CuPtAl₂ (space group No. 65) | vdW-DF-cx | calculated band gap 0.00 eV
1T-platinum disulfide, +1.12% shear strain between [1-100] and [0001] | HSE06+D3 | calculated band gap 1.39 eV [expt.: unstrained PtS2 (P-3m1): band gap 0.95 eV]
Rb₂HCl (space group No. 123) | evGW0@r2SCAN | calculated band gap 6.23 eV
Mg5S3SeTe (space group Imm2), +4.5% shear strain between [100] and [010] | DFT-LDA | calculated band gap 1.70 eV